{"compound": "Zn6S5Se", "space_group": "P3m1", "system": "arsenic dopant on a sulfur site (AsS) (site 3 of 5), 1-in-20 replacement", "method": "DFT (PBE)", "a [Å]": 3.883, "lattice constant c [Å]": 19.18, "average distance from the impurity site to the 4 nearest atoms [Å]": 2.427, "volume change per atom [%]": 0.727}
{"compound": "Li2TaNbO6", "space_group": "R3", "method": "DFT-LDA", "ρ [g cm⁻³]": 6.253, "mean NN distance [Å]": 1.921, "a [Å]": 5.078, "lattice constant c [Å]": 13.69, "mean interatomic distance between niobium and its 6 nearest neighbouring atoms [Å]": 1.978, "mean interatomic distance between tantalum and its 6 nearest neighbouring atoms [Å]": 1.982}
{"compound": "quartz (silica)", "space_group": "P3_221", "system": "(0001) face, 16.4 Å thick film", "expt.": "SiO2 (amorphous): electron affinity 0.9 eV (298 K)", "method": "DFT (PBEsol)", "electron affinity [eV]": 4.59}
{"compound": "InGaPAs", "space_group": "Cm", "system": "(010) face, 8.2 Å thick film", "method": "r2SCAN meta-GGA", "electron affinity [eV]": 3.66}
{"compound": "CSi7", "space_group": "Pmm2", "method": "r2SCAN meta-GGA", "a [Å]": 3.633, "lattice constant b [Å]": 7.358, "lattice constant c [Å]": 5.175}
{"compound": "Ti2SiGe", "space_group": "P-6m2", "method": "DFT (PBE)", "remark": "doubtful: the average over energy may be far from the value at the Fermi level itself, and can even change the other way", "N(E) within ~0.4 eV of EF [states/eV per atom]": 0.570}
{"compound": "MgZnO2", "space_group": "R-3m", "system": "nickel dopant on a zinc site (NiZn), 1-in-7 replacement", "method": "DFT-LDA", "net spin magnetization integrated over the cell [μB]": 1.999, "maximum site-projected spin moment [μB]": 1.498}
{"compound": "InGaAlSb3", "space_group": "Imm2", "system": "neutral aluminum self-interstitial (Al_i), 30-atom simulation cell, +2% equibiaxial strain parallel to (100), a {100} plane of the underlying tetragonal lattice", "method": "PBE+D3(BJ)", "computed widest DOS gap near the Fermi level EF [eV]": 0.366, "computed highest occupied to lowest unoccupied eigenvalue gap [eV]": 0.000}
{"compound": "CdSe", "space_group": "Fm-3m", "system": "(110) surface, 4.0 Å film", "expt.": "CdSe (phase not stated): ionisation energy 6.62 eV (single crystal, (110) face, 1x1 surface)", "method": "DFT (PBE)", "valence band maximum below the vacuum level [eV]": 5.08}
{"compound": "RuO2", "space_group": "P42/mnm", "system": "neutral O vacancy, 24-atom cell", "method": "r2SCAN meta-GGA", "average outward breathing displacement of the defect's nearest neighbours [Å]": 0.028, "maximum host-atom displacement [Å]": 0.076}
{"compound": "InGa4P2As3", "space_group": "R3m", "system": "lead dopant on an indium site (PbIn), 1-in-4 replacement", "method": "revTPSS", "computed highest occupied to lowest unoccupied eigenvalue gap [eV]": 0.000}
{"compound": "Zn3SSeTe", "space_group": "P3m1", "method": "Stillinger-Weber (force field)", "lowest zone-center optical phonon frequency (negative if imaginary) [cm-1]": 63.88}